First-principles data

When InN(0001)B grown on GaGeTe(0001), coincidence cell 2 is calculated with r²SCAN+rVV10, the closest atomic contact across the interface is 2.10 angstrom.
When CoB(001) grown on YAlO3(110) is calculated with r²SCAN+rVV10, the closest atomic contact across the interface is 1.44 angstrom and the interface dipole is 1.74 eV.
When Fm-3m TaN(100) on I4/mmm Ba2ZrO4(001) is calculated with r²SCAN+rVV10, the closest atomic contact across the interface is 2.17 angstrom and the interface dipole is 3.75 eV.
We ran r²SCAN+rVV10 on LaH2(111) grown on AlGaN2(010) [wurtzite (10-10)] and found that its closest atomic contact across the interface is 1.67 angstrom and its interface dipole is -1.55 eV.
We ran r²SCAN+rVV10 on TaB2(10-11) grown on GaPO4(0001) and found that its closest atomic contact across the interface is 2.03 angstrom.
When Fm-3m Cu(100) on Fd-3m Lu2Ti2O7(100) is calculated with r²SCAN+rVV10, the closest atomic contact across the interface is 1.94 angstrom and the interface dipole is 0.478 eV.
When Mo3Ga(111) grown on Ge(111) is calculated with r²SCAN+rVV10, the closest atomic contact across the interface is 2.47 angstrom and the interface dipole is -0.912 eV.
We ran r²SCAN+rVV10 on Pd(110) grown on InGaO3(11-20), coincidence cell 2 and found that its closest atomic contact across the interface is 2.13 angstrom and its interface dipole is 0.252 eV.
When Ni(100) grown on Cu2CdGeSe4(001) is calculated with r²SCAN+rVV10, the closest atomic contact across the interface is 2.31 angstrom and the interface dipole is 0.104 eV.
When P42/mnm MoO2(001) on Pm-3m Na3OCl(100) is calculated with r²SCAN+rVV10, the closest atomic contact across the interface is 1.86 angstrom and the interface dipole is 2.53 eV.
When Pnma NiSi(011) on Pna21 MgSiN2(100) is calculated with r²SCAN+rVV10, the closest atomic contact across the interface is 1.77 angstrom and the interface dipole is 1.38 eV.
When δ-NbN(100) grown on RbLaO2(0001) is calculated with r²SCAN+rVV10, the closest atomic contact across the interface is 3.43 angstrom and the interface dipole is 1.47 eV.
We ran r²SCAN+rVV10 on Fm-3m Ag(100) on R-3m NaTmS2(10-14), fit 2 and found that its closest atomic contact across the interface is 2.64 angstrom and its interface dipole is 0.928 eV.
When Ti2AlN(0001) grown on Ge(111) is calculated with r²SCAN+rVV10, the closest atomic contact across the interface is 2.55 angstrom and the interface dipole is -0.000340 eV.
We ran r²SCAN+rVV10 on Fm-3m TiN(100) on Pnma BaBr2(100) and found that its closest atomic contact across the interface is 2.93 angstrom and its interface dipole is -0.0714 eV.
When Pnma CaSnO3(010) on P-43m Cu3TaS4(100), fit 2 is calculated with r²SCAN+rVV10, the closest atomic contact across the interface is 1.83 angstrom.
When Tl(10-11) grown on SrAs(10-10) is calculated with r²SCAN+rVV10, the closest atomic contact across the interface is 2.90 angstrom and the interface dipole is 0.872 eV.
When Pnma SrRuO3(010) on Ibam SiS2(110), fit 3 is calculated with r²SCAN+rVV10, the closest atomic contact across the interface is 2.31 angstrom and the interface dipole is 1.26 eV.
When Sn(100) grown on ScAlN2(100) [wurtzite (11-20)] is calculated with r²SCAN+rVV10, the closest atomic contact across the interface is 2.19 angstrom and the interface dipole is 2.09 eV.
We ran r²SCAN+rVV10 on I-43d Th3P4(110) on P3221 SiO2(01-11) and found that its closest atomic contact across the interface is 2.15 angstrom.
When TaIr3(110) grown on Bi2O2Se(103) is calculated with r²SCAN+rVV10, the closest atomic contact across the interface is 2.06 angstrom and the interface dipole is 0.182 eV.
We ran r²SCAN+rVV10 on Cu(111) grown on CaF2(111) and found that its closest atomic contact across the interface is 2.47 angstrom and its interface dipole is 0.899 eV.
When Ir(110) grown on CaNb2O6(100) is calculated with r²SCAN+rVV10, the closest atomic contact across the interface is 2.14 angstrom and the interface dipole is 4.45 eV.
When YB6(110) grown on InGa3N4(010) [wurtzite (11-20)] is calculated with r²SCAN+rVV10, the closest atomic contact across the interface is 1.48 angstrom and the interface dipole is 0.770 eV.